DFT results

At the transition-state theory on r²SCAN+rVV10 level, the reaction Si-N + H2 → Si-H + H-N of one molecule with one Si-N bond in vitreous Hf₂Si₂O₅N₂ (for a single 1.71 Å bond selected for its low transition-state energy, attacked Si coordinated by 2 O and 2 N, leaving N by 1 Si and 3 Hf at 84°, 123° and 134° to that bond) (remark: not checked against measurements; a learned potential made the glass; other bonds change too; rough, as the saddle's unstable mode wasn't resolved; the attacked bond doesn't fully break; a higher saddle may lie on the way; no tunnelling or back reaction) shows a base-10 logarithm of the ZPE-inclusive rate prefactor in s⁻¹ at 25 °C of 12.0, a base-10 logarithm of the ZPE-inclusive rate prefactor in s⁻¹ at 400 °C of 12.2 and a base-10 logarithm of the ZPE-inclusive rate prefactor in s⁻¹ at 900 °C of 12.1. At the transition-state theory on r²SCAN+rVV10 level, the reaction Sn-O + H2 → Sn-H + H-O of one molecule with one Sn-O bond in vitreous ZnSnO₃ (at a 2 Å scissile bond chosen as representative, where the attacked tin has 5 O ligands and the leaving oxygen binds 2 Sn and 1 Zn at 126° and 132° to the bond) (remark: not checked against measurements; a learned potential made the glass; reducing the cations instead may be far more favourable; the attacked bond doesn't fully break; no tunnelling or back reaction) shows a base-10 logarithm of the ZPE-inclusive rate prefactor in s⁻¹ at 25 °C of 13.8, a base-10 logarithm of the ZPE-inclusive rate prefactor in s⁻¹ at 400 °C of 13.1 and a base-10 logarithm of the ZPE-inclusive rate prefactor in s⁻¹ at 900 °C of 12.8. At the transition-state theory on r²SCAN+rVV10 level, the reaction Si-CH3 + H2S → Si-SH + CH4 of one molecule with one Si-CH3 bond in porous carbon-doped oxide (SiCOH) with a methyl-to-silicon ratio of 2:3 (Si₂₇C₁₈O₄₅H₅₄ supercell) (scission of one 1.84 Å bond chosen for its low-energy product, with 3 O and 1 C around the attacked silicon and 3 H and 1 Si around the leaving carbon, whose other bonds lie 109°, 111° and 113° from it) (remark: not checked against measurements; the glass is a bond-switching model; no tunnelling or back reaction) shows a base-10 logarithm of the ZPE-inclusive rate prefactor in s⁻¹ at 900 °C of 12.3. At the transition-state theory on r²SCAN+rVV10 level, the reaction Si-C + HBr → Si-Br + H-C of one molecule with one Si-C bond in hydrogenated amorphous silicon carbide (SiC:H) with 42% H (modelled as Si40C44H60) (at one 1.88 Å bond picked as typical, with the attacked Si bonded to 3 C and 1 Si, and the leaving C to 2 H and 2 Si at angles of 101°, 113° and 116° to the bond) (remark: not checked against measurements; the glass is a bond-switching model; other bonds change too; a higher saddle may lie on the way; no tunnelling or back reaction) shows a base-10 logarithm of the ZPE-inclusive rate prefactor in s⁻¹ at 25 °C of 14.4, a base-10 logarithm of the unimolecular rate constant in s⁻¹ for reaction of the pre-reactive complex at 400 °C of 10.1, a reaction rate per bond at 400 °C in equilibrium with a gas reservoir at 1 bar (log10 of the value in s⁻¹) of -10.7, a base-10 logarithm of the ZPE-inclusive rate prefactor in s⁻¹ at 400 °C of 13.7, a base-10 logarithm of the unimolecular rate constant in s⁻¹ for reaction of the pre-reactive complex at 900 °C of 11.4 and a reaction rate per bond at 900 °C in equilibrium with a gas reservoir at 1 bar (log10 of the value in s⁻¹) of -3.7. At the transition-state theory on r²SCAN+rVV10 level, the reaction Si-O + HBr → Si-Br + H-O of one molecule with one Si-O bond in vitreous Si₄O₅N₂ (at a typical Si–O–Si linkage of 93°, breaking bond 1.66 Å, target Si bonded to 3 O and 1 N, leaving O to 2 Si) (remark: not checked against measurements; a learned potential made the glass; the attacked bond doesn't fully break; no tunnelling or back reaction) shows a base-10 logarithm of the ZPE-inclusive rate prefactor in s⁻¹ at 25 °C of 13.6, a base-10 logarithm of the unimolecular rate constant in s⁻¹ for reaction of the pre-reactive complex at 400 °C of 7.6, a reaction rate per bond at 400 °C in equilibrium with a gas reservoir at 1 bar (log10 of the value in s⁻¹) of -11.1, a base-10 logarithm of the ZPE-inclusive rate prefactor in s⁻¹ at 400 °C of 13.2, a base-10 logarithm of the unimolecular rate constant in s⁻¹ for reaction of the pre-reactive complex at 900 °C of 9.9 and a reaction rate per bond at 900 °C in equilibrium with a gas reservoir at 1 bar (log10 of the value in s⁻¹) of -4.1. According to transition-state theory on r²SCAN+rVV10, the reaction B-C + CH3OH → B-OCH3 + H-C of one molecule with one B-C bond in amorphous SiBCN with 8 at.% H (Si₂₈B₂₄N₅₄C₈H₁₀ model) (at one 1.55 Å bond taken as typical, where the attacked boron bonds to 2 N and 1 C and the departing carbon to 2 B and 2 Si, making angles of 99°, 111° and 118° with the bond) (remark: not checked against measurements; the glass is a bond-switching model; no tunnelling or back reaction) has a base-10 logarithm of the ZPE-inclusive rate prefactor in s⁻¹ at 25 °C of 14.1, a base-10 logarithm of the ZPE-inclusive rate prefactor in s⁻¹ at 400 °C of 12.9 and a base-10 logarithm of the ZPE-inclusive rate prefactor in s⁻¹ at 900 °C of 12.6. At the transition-state theory on r²SCAN+rVV10 level, the reaction Ge-Se + H2O → Ge-OH + H-Se of one molecule with one Ge-Se bond in vitreous GeSe₂ (at one 2.4 Å bond picked for a low product, with the attacked Ge bonded to 4 Se, and the leaving Se to 1 Se and 1 Ge at an angle of 108° to the bond) (remark: not checked against measurements; a learned potential made the glass; a higher saddle may lie on the way; no tunnelling or back reaction) shows a base-10 logarithm of the ZPE-inclusive rate prefactor in s⁻¹ at 25 °C of 12.5, a base-10 logarithm of the unimolecular rate constant in s⁻¹ for reaction of the pre-reactive complex at 400 °C of 4.6, a reaction rate per bond at 400 °C in equilibrium with a gas reservoir at 1 bar (log10 of the value in s⁻¹) of -1.3, a base-10 logarithm of the ZPE-inclusive rate prefactor in s⁻¹ at 400 °C of 12.0, a base-10 logarithm of the unimolecular rate constant in s⁻¹ for reaction of the pre-reactive complex at 900 °C of 7.6 and a reaction rate per bond at 900 °C in equilibrium with a gas reservoir at 1 bar (log10 of the value in s⁻¹) of 1.4. At the transition-state theory on r²SCAN+rVV10 level, the reaction Si-H + NH3 → Si-NH2 + H2 of one molecule with one Si-H bond in a-Si:H with C_H = 10 at.% (simulation cell: H₁₂Si₁₀₈) (single Si–H bond (1.5 Å) chosen for a low TS energy, attacked Si with neighbours H at 1.50, Si at 2.32, Si at 2.36, Si at 2.37 Å, leaving H with 1 Si neighbours) (remark: not checked against measurements; a learned potential made the glass; the highest of 2 saddles; no tunnelling or back reaction) shows a base-10 logarithm of the ZPE-inclusive rate prefactor in s⁻¹ at 25 °C of 12.6, a base-10 logarithm of the unimolecular rate constant in s⁻¹ for reaction of the pre-reactive complex at 400 °C of 6.1, a base-10 logarithm of the ZPE-inclusive rate prefactor in s⁻¹ at 400 °C of 12.2, a base-10 logarithm of the unimolecular rate constant in s⁻¹ for reaction of the pre-reactive complex at 900 °C of 8.5 and a base-10 logarithm of the ZPE-inclusive rate prefactor in s⁻¹ at 900 °C of 12.0. At the transition-state theory on r²SCAN+rVV10 level, the reaction S-S + CH3OH → S-OCH3 + H-S of one molecule with one S-S bond in vitreous GeS₂ (at one 2.06 Å bond picked for a low product, with the attacked S bonded to 1 S and 1 Ge, and the leaving S to 1 S and 1 Ge at an angle of 95° to the bond) (remark: not checked against measurements; a learned potential made the glass; the highest of 2 saddles; no tunnelling or back reaction) shows a base-10 logarithm of the ZPE-inclusive rate prefactor in s⁻¹ at 900 °C of 13.1. According to transition-state theory on r²SCAN+rVV10, the reaction P-O + CH3OH → P-OCH3 + H-O of one molecule with one P-O bond in borophosphosilicate glass with three B and two P to 14 Si (modelled as Si28B6P4O75) (at one 1.59 Å bond picked as typical, with the attacked P bonded to 4 O, and the leaving O to 1 P and 1 Si at an angle of 129° to the bond) (remark: not checked against measurements; the glass is a bond-switching model; other bonds change too; the highest of 3 saddles; the H passes by way of another atom; a higher saddle may lie on the way; no tunnelling or back reaction) has a base-10 logarithm of the ZPE-inclusive rate prefactor in s⁻¹ at 25 °C of 12.9, a base-10 logarithm of the ZPE-inclusive rate prefactor in s⁻¹ at 400 °C of 12.3 and a base-10 logarithm of the ZPE-inclusive rate prefactor in s⁻¹ at 900 °C of 12.1. According to transition-state theory on r²SCAN+rVV10, the reaction Si-O + H2 → Si-H + H-O of one molecule with one Si-O bond in SiO₂ (amorphous, low density) (representative scissile bond of 1.62 Å, attacked Si center 4-fold coordinated by O, departing O 2-fold by Si with a bond angle of 129°) (remark: not checked against measurements; the glass is a bond-switching model; no tunnelling or back reaction) has a base-10 logarithm of the ZPE-inclusive rate prefactor in s⁻¹ at 900 °C of 9.9. At the transition-state theory on r²SCAN+rVV10 level, the reaction Zr-O + NH3 → Zr-NH2 + H-O of one molecule with one Zr-O bond in amorphous phase of ZrSiO4 (for a single typical 2.24 Å bond, target Zr 6-fold coordinated by O, leaving O attached to 1 Si and 2 Zr at 106° and 129° to the bond) (remark: not checked against measurements; a learned potential made the glass; other bonds change too; includes the molecule's move from another atom, where it may react more easily; the attacked bond doesn't fully break; no tunnelling or back reaction) shows a base-10 logarithm of the ZPE-inclusive rate prefactor in s⁻¹ at 25 °C of 12.3, a base-10 logarithm of the ZPE-inclusive rate prefactor in s⁻¹ at 400 °C of 12.0 and a base-10 logarithm of the ZPE-inclusive rate prefactor in s⁻¹ at 900 °C of 11.8. At the transition-state theory on r²SCAN+rVV10 level, the reaction Sn-O + H2O → Sn-OH + H-O of one molecule with one Sn-O bond in vitreous SnO₂ (attack on Sn bonded to 5 O, cleaving one 1.97 Å bond to O that bridges 2 Sn at 142°, site chosen for low product energy) (remark: not checked against measurements; a learned potential made the glass; other bonds change too; the attacked bond doesn't fully break; no tunnelling or back reaction) shows a base-10 logarithm of the ZPE-inclusive rate prefactor in s⁻¹ at 25 °C of 14.1, a base-10 logarithm of the ZPE-inclusive rate prefactor in s⁻¹ at 400 °C of 13.4 and a base-10 logarithm of the ZPE-inclusive rate prefactor in s⁻¹ at 900 °C of 13.2. At the transition-state theory on r²SCAN+rVV10 level, the reaction Si-O + H2S → Si-SH + H-O of one molecule with one Si-O bond in P2O5-SiO2 glass with an atomic ratio Si:P of 8:1 (model composition Si₃₂P₄O₇₄) (representative scissile bond of 1.62 Å, attacked Si center 4-fold coordinated by O, departing O 2-fold by Si with a bond angle of 141°) (remark: not checked against measurements; the glass is a bond-switching model; other bonds change too; no tunnelling or back reaction) shows a base-10 logarithm of the ZPE-inclusive rate prefactor in s⁻¹ at 25 °C of 14.7, a base-10 logarithm of the unimolecular rate constant in s⁻¹ for reaction of the pre-reactive complex at 400 °C of -0.8, a reaction rate per bond at 400 °C in equilibrium with a gas reservoir at 1 bar (log10 of the value in s⁻¹) of -13.1, a base-10 logarithm of the ZPE-inclusive rate prefactor in s⁻¹ at 400 °C of 13.8, a base-10 logarithm of the unimolecular rate constant in s⁻¹ for reaction of the pre-reactive complex at 900 °C of 5.2 and a reaction rate per bond at 900 °C in equilibrium with a gas reservoir at 1 bar (log10 of the value in s⁻¹) of -5.3. According to transition-state theory on r²SCAN+rVV10, the reaction Nb-O + CH3OH → Nb-OCH3 + H-O of one molecule with one Nb-O bond in vitreous Nb₂O₅ (representative scissile bond of 1.83 Å, attacked Nb center 5-fold coordinated by O, departing O 2-fold by Nb with a bond angle of 136°) (remark: not checked against measurements; a learned potential made the glass; other bonds change too; includes the molecule's move from another atom, where it may react more easily; the attacked bond doesn't fully break; the search may have missed a lower form; no tunnelling or back reaction) has a base-10 logarithm of the ZPE-inclusive rate prefactor in s⁻¹ at 25 °C of 15.5, a base-10 logarithm of the ZPE-inclusive rate prefactor in s⁻¹ at 400 °C of 14.1 and a base-10 logarithm of the ZPE-inclusive rate prefactor in s⁻¹ at 900 °C of 13.7. At the transition-state theory on r²SCAN+rVV10 level, the reaction Ga-O + HF → Ga-F + H-O of one molecule with one Ga-O bond in vitreous Ga₂O₃ (one representative bond, d(Ga–O) = 1.84 Å, forming ∠Ga–O–Ga = 99° and 129°, attacked Ga bound to 5 O, leaving O to 3 Ga) (remark: not checked against measurements; a learned potential made the glass; other bonds change too; the attacked bond doesn't fully break; no tunnelling or back reaction) shows a base-10 logarithm of the ZPE-inclusive rate prefactor in s⁻¹ at 25 °C of 12.8, a base-10 logarithm of the ZPE-inclusive rate prefactor in s⁻¹ at 400 °C of 12.8 and a base-10 logarithm of the ZPE-inclusive rate prefactor in s⁻¹ at 900 °C of 12.8.